Computed values

At the ωB97M-V/SMD//B3LYP-D4 level, the aqueous cleavage of the In-O bond of In(OH)2(H2O)-OGa(OH)2(H2O) (a cluster model of an oxide of In, Ga, Zn or Sn, such as IGZO or ITO) by H2O2 (keeping its O-O bond) (3 extra explicit H2O, [etchant] = 1 M, incoming ligand coordinates to the metal first) (remark: this method missed its lab check; the metal has fewer neighbors than in many solids, so may react far more easily than its film; the metal may hold too few waters; ωB97M-V's barriers on metals are below measured ones; forms with a further bridge, which can be much lower, were left out) shows a gas-phase electronic part of the Gibbs energy barrier at 25 °C of 92.6 kJ/mol, a continuum solvation part of the Gibbs energy barrier at 25 °C of -49.1 kJ/mol, a zero-point part of the Gibbs energy barrier at 25 °C of -0.6 kJ/mol, a thermal enthalpy part of the Gibbs energy barrier at 25 °C of -1.4 kJ/mol and an entropic (-TΔS) part of the Gibbs energy barrier at 25 °C of 1.9 kJ/mol.
According to ωB97M-V/SMD//B3LYP-D4, the aqueous oxidation of the Ge-Ge bond of GeH2(OH)-GeH3 (a cluster model of germanium) by peracetic acid (3 further explicit waters, etchant at 1 mol/L, multistep oxidation) (remark: this method missed its lab check; B3LYP-D4 and ωB97M-V disagree, so the saddle may be misplaced; probably too high, as this functional overestimates saddles with a long O-O bond; ωB97M-V's barriers for Ge and SiGe are far above those from measured etch rates) has a gas-phase electronic part of the Gibbs energy barrier at 25 °C of 64.9 kJ/mol, a continuum solvation part of the Gibbs energy barrier at 25 °C of -6.0 kJ/mol, a zero-point part of the Gibbs energy barrier at 25 °C of 1.9 kJ/mol, a thermal enthalpy part of the Gibbs energy barrier at 25 °C of 2.3 kJ/mol and an entropic (-TΔS) part of the Gibbs energy barrier at 25 °C of 46.6 kJ/mol.
At the ωB97M-V/SMD//B3LYP-D4 level, Si-O bond breaking by F⁻(aq) in SiO₂ modeled as a Si(OSiH₃)₃-OSiH₃ cluster (explicit solvation by 3 further H2O, 1 mol dm⁻³ etchant, by an associative mechanism) (remark: this method missed its lab check) shows a gas-phase electronic part of the Gibbs energy barrier at 25 °C of -79.5 kJ/mol, a continuum solvation part of the Gibbs energy barrier at 25 °C of 74.3 kJ/mol, a zero-point part of the Gibbs energy barrier at 25 °C of 14.2 kJ/mol, a thermal enthalpy part of the Gibbs energy barrier at 25 °C of -6.8 kJ/mol and an entropic (-TΔS) part of the Gibbs energy barrier at 25 °C of 77.0 kJ/mol.
According to ωB97M-V/SMD//B3LYP-D4, H₃PO₄-assisted hydrolysis of the Ge–Si bond in the SiGe cluster model GeH₂(SiH₃)-SiH₃ in aqueous solution (3 extra explicit H2O, [etchant] = 1 M, direct route, no adduct) (remark: this method missed its lab check; ωB97M-V's barriers for Ge and SiGe are far above those from measured etch rates) has a gas-phase electronic part of the Gibbs energy barrier at 25 °C of 131.5 kJ/mol, a continuum solvation part of the Gibbs energy barrier at 25 °C of 28.8 kJ/mol, a zero-point part of the Gibbs energy barrier at 25 °C of -6.4 kJ/mol, a thermal enthalpy part of the Gibbs energy barrier at 25 °C of 0.8 kJ/mol and an entropic (-TΔS) part of the Gibbs energy barrier at 25 °C of 52.4 kJ/mol.
According to ωB97M-V/SMD//B3LYP-D4, the aqueous cleavage of the Ge-O bond of GeF3-OSiH3 (a cluster model of SiGe's oxide) by HF2⁻ (3 further explicit waters, etchant at 1 mol/L, associative path) (remark: this method missed its lab check) has a gas-phase electronic part of the Gibbs energy barrier at 25 °C of -28.5 kJ/mol, a continuum solvation part of the Gibbs energy barrier at 25 °C of 77.8 kJ/mol, a zero-point part of the Gibbs energy barrier at 25 °C of 0.2 kJ/mol, a thermal enthalpy part of the Gibbs energy barrier at 25 °C of 0.7 kJ/mol and an entropic (-TΔS) part of the Gibbs energy barrier at 25 °C of -3.5 kJ/mol.
According to ωB97M-V/SMD//B3LYP-D4, the reaction of NH₃(aq) with the low-k SiOCH model cluster Si(OSiH₃)₂(CH₃)-OSiH₃ that cleaves the Si–O bond (explicit solvation by 3 further H2O, 1 mol dm⁻³ etchant, by an associative mechanism) (remark: this method missed its lab check) has a gas-phase electronic part of the Gibbs energy barrier at 25 °C of 55.8 kJ/mol, a continuum solvation part of the Gibbs energy barrier at 25 °C of -1.5 kJ/mol, a zero-point part of the Gibbs energy barrier at 25 °C of 16.2 kJ/mol, a thermal enthalpy part of the Gibbs energy barrier at 25 °C of -6.9 kJ/mol and an entropic (-TΔS) part of the Gibbs energy barrier at 25 °C of 71.6 kJ/mol.
At the ωB97M-V/SMD//B3LYP-D4 level, F⁻-induced Si–C bond rupture in Si(OH)₃-CH₂SiH₃ (a molecular model of SiC or SiCO) in aqueous media (explicit solvation by 3 further H2O, 1 mol dm⁻³ etchant, by an associative mechanism) (remark: this method missed its lab check) shows a gas-phase electronic part of the Gibbs energy barrier at 25 °C of -34.6 kJ/mol, a continuum solvation part of the Gibbs energy barrier at 25 °C of 103.6 kJ/mol, a zero-point part of the Gibbs energy barrier at 25 °C of 7.8 kJ/mol, a thermal enthalpy part of the Gibbs energy barrier at 25 °C of -4.2 kJ/mol and an entropic (-TΔS) part of the Gibbs energy barrier at 25 °C of 63.8 kJ/mol.
At the ωB97M-V/SMD//B3LYP-D4 level, the aqueous cleavage of the Si-N bond of Si(NH2)2F-NHSiH3 (a cluster model of silicon nitride) by HF with acetic acid (3 further explicit waters, etchant at 1 mol/L, its parts already together, associative path) (remark: this method missed its lab check; probably overstates the barrier, as another protonated group would leave first; ωB97M-V's Si-N barriers are far below those from measured etch rates) shows a gas-phase electronic part of the Gibbs energy barrier at 25 °C of 63.6 kJ/mol, a continuum solvation part of the Gibbs energy barrier at 25 °C of -7.1 kJ/mol, a zero-point part of the Gibbs energy barrier at 25 °C of -3.9 kJ/mol, a thermal enthalpy part of the Gibbs energy barrier at 25 °C of -0.4 kJ/mol and an entropic (-TΔS) part of the Gibbs energy barrier at 25 °C of -1.8 kJ/mol.
According to ωB97M-V/SMD//B3LYP-D4, the breaking of the Ge–H bond in GeH₃-H by aqueous OH⁻ (explicit solvation by 3 further H2O, 1 mol dm⁻³ etchant, by an associative mechanism) (remark: this method missed its lab check; rough, as its top isn't a saddle; ωB97M-V's barriers for Ge and SiGe are far above those from measured etch rates) has a gas-phase electronic part of the Gibbs energy barrier at 25 °C of 66.0 kJ/mol, a continuum solvation part of the Gibbs energy barrier at 25 °C of 8.2 kJ/mol, a zero-point part of the Gibbs energy barrier at 25 °C of 1.4 kJ/mol, a thermal enthalpy part of the Gibbs energy barrier at 25 °C of -0.9 kJ/mol and an entropic (-TΔS) part of the Gibbs energy barrier at 25 °C of 42.7 kJ/mol.
According to ωB97M-V/SMD//B3LYP-D4, the aqueous cleavage of the Si-O bond of Si(CH3)2(OH)-OSiH3 (a cluster model of a low-k organosilicate) by HF with H3O⁺ (3 further explicit waters, etchant at 1 mol/L, its parts already together, direct path with no adduct) (remark: this method missed its lab check) has a gas-phase electronic part of the Gibbs energy barrier at 25 °C of 15.1 kJ/mol, a continuum solvation part of the Gibbs energy barrier at 25 °C of -0.7 kJ/mol, a zero-point part of the Gibbs energy barrier at 25 °C of 9.9 kJ/mol, a thermal enthalpy part of the Gibbs energy barrier at 25 °C of -0.8 kJ/mol and an entropic (-TΔS) part of the Gibbs energy barrier at 25 °C of 56.6 kJ/mol.
According to ωB97M-V/SMD//B3LYP-D4, the B-O bond-breaking step in the etching of borosilicate glass by aqueous F⁻ (cluster model B(OH)₂-OSi(OH)₃) (explicit solvation by 3 further H2O, 1 mol dm⁻³ etchant, by an associative mechanism) (remark: this method missed its lab check) has a gas-phase electronic part of the Gibbs energy barrier at 25 °C of 22.8 kJ/mol, a continuum solvation part of the Gibbs energy barrier at 25 °C of 46.5 kJ/mol, a zero-point part of the Gibbs energy barrier at 25 °C of -4.9 kJ/mol, a thermal enthalpy part of the Gibbs energy barrier at 25 °C of 0.6 kJ/mol and an entropic (-TΔS) part of the Gibbs energy barrier at 25 °C of -1.5 kJ/mol.
According to ωB97M-V/SMD//B3LYP-D4, Si-N bond breaking by F⁻(aq) in SiCN modeled as a Si(OH)₃-N(CH₃)₂ cluster (explicit solvation by 3 further H2O, 1 mol dm⁻³ etchant, by an associative mechanism) (remark: this method missed its lab check; ωB97M-V's Si-N barriers are far below those from measured etch rates) has a gas-phase electronic part of the Gibbs energy barrier at 25 °C of -22.5 kJ/mol, a continuum solvation part of the Gibbs energy barrier at 25 °C of -15.8 kJ/mol, a zero-point part of the Gibbs energy barrier at 25 °C of 22.3 kJ/mol, a thermal enthalpy part of the Gibbs energy barrier at 25 °C of -6.7 kJ/mol and an entropic (-TΔS) part of the Gibbs energy barrier at 25 °C of 69.6 kJ/mol.
According to ωB97M-V/SMD//B3LYP-D4, the aqueous cleavage of the Si-Si bond of SiH3-SiH3 (a cluster model of silicon) by HF with HCl (3 further explicit waters, etchant at 1 mol/L, its parts already together, direct path with no adduct) (remark: this method missed its lab check) has a gas-phase electronic part of the Gibbs energy barrier at 25 °C of 71.9 kJ/mol, a continuum solvation part of the Gibbs energy barrier at 25 °C of 1.8 kJ/mol, a zero-point part of the Gibbs energy barrier at 25 °C of 0.7 kJ/mol, a thermal enthalpy part of the Gibbs energy barrier at 25 °C of 5.3 kJ/mol and an entropic (-TΔS) part of the Gibbs energy barrier at 25 °C of 34.8 kJ/mol.
At the ωB97M-V/SMD//B3LYP-D4 level, the aqueous cleavage of the Si-Si bond of Si(BH3⁻)(SiH3)(OH)-SiH3 (a cluster model of silicon with boron) by water (microsolvated by 3 additional waters, in pure water, direct adduct-free channel) (remark: this method missed its lab check) shows a gas-phase electronic part of the Gibbs energy barrier at 25 °C of 69.2 kJ/mol, a continuum solvation part of the Gibbs energy barrier at 25 °C of -5.2 kJ/mol, a zero-point part of the Gibbs energy barrier at 25 °C of 2.0 kJ/mol, a thermal enthalpy part of the Gibbs energy barrier at 25 °C of -0.9 kJ/mol and an entropic (-TΔS) part of the Gibbs energy barrier at 25 °C of 45.1 kJ/mol.
At the ωB97M-V/SMD//B3LYP-D4 level, the H₃O⁺-assisted cleavage of the Si–N bond of Si(NHSiH₃)₃-NH₂ (a Si3N4 model cluster) by HF in water (1 M pre-complexed etchant, +3 explicit H2O, associative route) (remark: this method missed its lab check; ωB97M-V's Si-N barriers are far below those from measured etch rates) shows a gas-phase electronic part of the Gibbs energy barrier at 25 °C of 32.6 kJ/mol, a continuum solvation part of the Gibbs energy barrier at 25 °C of 28.1 kJ/mol, a zero-point part of the Gibbs energy barrier at 25 °C of -13.4 kJ/mol, a thermal enthalpy part of the Gibbs energy barrier at 25 °C of 3.7 kJ/mol and an entropic (-TΔS) part of the Gibbs energy barrier at 25 °C of -10.4 kJ/mol.
According to ωB97M-V/SMD//B3LYP-D4, HF attack on a Si(CH₃)₂(NH₂)-NHSiH₃ cluster representing SiCN with Si–N bond rupture in aqueous medium (explicit solvation by 3 further H2O, 1 mol dm⁻³ etchant, by an associative mechanism) (remark: this method missed its lab check; probably overstates the barrier, as another protonated group would leave first; ωB97M-V's Si-N barriers are far below those from measured etch rates) has a gas-phase electronic part of the Gibbs energy barrier at 25 °C of 25.0 kJ/mol, a continuum solvation part of the Gibbs energy barrier at 25 °C of 51.3 kJ/mol, a zero-point part of the Gibbs energy barrier at 25 °C of -16.4 kJ/mol, a thermal enthalpy part of the Gibbs energy barrier at 25 °C of -1.0 kJ/mol and an entropic (-TΔS) part of the Gibbs energy barrier at 25 °C of -0.1 kJ/mol.
According to ωB97M-V/SMD//B3LYP-D4, the aqueous cleavage of the Si-Ge bond of SiH(GeH3)(SiH3)-GeH3 (a cluster model of SiGe) by HF (3 further explicit waters, etchant at 1 mol/L, associative path) (remark: this method missed its lab check; ωB97M-V's barriers for Ge and SiGe are far above those from measured etch rates) has a gas-phase electronic part of the Gibbs energy barrier at 25 °C of 122.6 kJ/mol, a continuum solvation part of the Gibbs energy barrier at 25 °C of -62.2 kJ/mol, a zero-point part of the Gibbs energy barrier at 25 °C of -3.2 kJ/mol, a thermal enthalpy part of the Gibbs energy barrier at 25 °C of 3.5 kJ/mol and an entropic (-TΔS) part of the Gibbs energy barrier at 25 °C of 43.3 kJ/mol.
At the ωB97M-V/SMD//B3LYP-D4 level, the oxidation of the Ge–Si bond in the SiGe cluster model Ge(SiH₃)(OH)₂-SiH₃ by H₂O₂ in aqueous solution (4 extra explicit H2O, [etchant] = 1 M, multistep oxidation pathway) (remark: this method missed its lab check; ωB97M-V's barriers for Ge and SiGe are far above those from measured etch rates) shows a gas-phase electronic part of the Gibbs energy barrier at 25 °C of 19.6 kJ/mol, a continuum solvation part of the Gibbs energy barrier at 25 °C of 17.1 kJ/mol, a zero-point part of the Gibbs energy barrier at 25 °C of 2.4 kJ/mol, a thermal enthalpy part of the Gibbs energy barrier at 25 °C of -0.4 kJ/mol and an entropic (-TΔS) part of the Gibbs energy barrier at 25 °C of 54.0 kJ/mol.
According to ωB97M-V/SMD//B3LYP-D4, the aqueous cleavage of the Ge-H bond of GeH(GeH3)2-H (a cluster model of germanium) by OH⁻ (3 further explicit waters, etchant at 1 mol/L, direct path with no adduct) (remark: this method missed its lab check; rough, as its top isn't a saddle; ωB97M-V's barriers for Ge and SiGe are far above those from measured etch rates) has a gas-phase electronic part of the Gibbs energy barrier at 25 °C of 87.9 kJ/mol, a continuum solvation part of the Gibbs energy barrier at 25 °C of -11.6 kJ/mol, a zero-point part of the Gibbs energy barrier at 25 °C of -3.4 kJ/mol, a thermal enthalpy part of the Gibbs energy barrier at 25 °C of 3.2 kJ/mol and an entropic (-TΔS) part of the Gibbs energy barrier at 25 °C of 45.3 kJ/mol.
At the ωB97M-V/SMD//B3LYP-D4 level, the aqueous cleavage of the Si-N bond of Si(NH2)3-NHSiH3 (a cluster model of silicon nitride) by HO2⁻ (keeping its O-O bond) (explicit solvation by 3 further H2O, 1 mol dm⁻³ etchant, by an associative mechanism) (remark: this method missed its lab check; ωB97M-V's Si-N barriers are far below those from measured etch rates) shows a gas-phase electronic part of the Gibbs energy barrier at 25 °C of -24.7 kJ/mol, a continuum solvation part of the Gibbs energy barrier at 25 °C of 20.0 kJ/mol, a zero-point part of the Gibbs energy barrier at 25 °C of 8.5 kJ/mol, a thermal enthalpy part of the Gibbs energy barrier at 25 °C of -5.9 kJ/mol and an entropic (-TΔS) part of the Gibbs energy barrier at 25 °C of 64.8 kJ/mol.
According to ωB97M-V/SMD//B3LYP-D4, the breaking of the Si-O bond in a cluster model of SiO₂, Si(OSiH₃)(OH)F-OSiH₃, on reaction with OH⁻ in the aqueous phase (explicit solvation by 3 further H2O, 1 mol dm⁻³ etchant, by an associative mechanism) (remark: this method missed its lab check) has a gas-phase electronic part of the Gibbs energy barrier at 25 °C of 29.7 kJ/mol, a continuum solvation part of the Gibbs energy barrier at 25 °C of 20.7 kJ/mol, a zero-point part of the Gibbs energy barrier at 25 °C of -1.1 kJ/mol, a thermal enthalpy part of the Gibbs energy barrier at 25 °C of -7.6 kJ/mol and an entropic (-TΔS) part of the Gibbs energy barrier at 25 °C of 17.6 kJ/mol.
According to ωB97M-V/SMD//B3LYP-D4, the aqueous oxidation of the Si-Si bond of SiH(OH)-SiH2 in the ring SiH(OH)(SiH2)3 (a cluster model of amorphous silicon) by HO2⁻ (3 extra explicit H2O, [etchant] = 1 M, multistep oxidation pathway) (remark: this method missed its lab check) has a gas-phase electronic part of the Gibbs energy barrier at 25 °C of 14.8 kJ/mol, a continuum solvation part of the Gibbs energy barrier at 25 °C of -0.7 kJ/mol, a zero-point part of the Gibbs energy barrier at 25 °C of 0.4 kJ/mol, a thermal enthalpy part of the Gibbs energy barrier at 25 °C of -2.2 kJ/mol and an entropic (-TΔS) part of the Gibbs energy barrier at 25 °C of 7.9 kJ/mol.
At the ωB97M-V/SMD//B3LYP-D4 level, HCl attack on a TaO(OH)₂-OTaO(OH)₂ cluster representing Ta₂O₅ with Ta–O bond rupture in aqueous medium (1 M pre-complexed etchant, +3 explicit H2O, new metal-ligand bond forms first) (remark: this method missed its lab check; rough, as its top isn't a saddle; the metal has fewer neighbors than in many solids, so may react far more easily than its film; the metal may hold too few waters; ωB97M-V's barriers on metals are below measured ones; forms with a further bridge, which can be much lower, were left out) shows a gas-phase electronic part of the Gibbs energy barrier at 25 °C of 54.1 kJ/mol, a continuum solvation part of the Gibbs energy barrier at 25 °C of -10.2 kJ/mol, a zero-point part of the Gibbs energy barrier at 25 °C of -5.6 kJ/mol, a thermal enthalpy part of the Gibbs energy barrier at 25 °C of 0.5 kJ/mol and an entropic (-TΔS) part of the Gibbs energy barrier at 25 °C of -2.2 kJ/mol.
At the ωB97M-V/SMD//B3LYP-D4 level, In–O bond cleavage by F⁻ in the indium silicate cluster model In(OH)₂(H₂O)-OSi(OH)₃ in aqueous solution (3 extra explicit H2O, [etchant] = 1 M, incoming ligand coordinates to the metal first) (remark: this method missed its lab check; the metal has fewer neighbors than in many solids, so may react far more easily than its film; the metal may hold too few waters; ωB97M-V's barriers on metals are below measured ones; forms with a further bridge, which can be much lower, were left out) shows a gas-phase electronic part of the Gibbs energy barrier at 25 °C of 48.8 kJ/mol, a continuum solvation part of the Gibbs energy barrier at 25 °C of 1.7 kJ/mol, a zero-point part of the Gibbs energy barrier at 25 °C of -13.5 kJ/mol, a thermal enthalpy part of the Gibbs energy barrier at 25 °C of -2.5 kJ/mol and an entropic (-TΔS) part of the Gibbs energy barrier at 25 °C of 4.2 kJ/mol.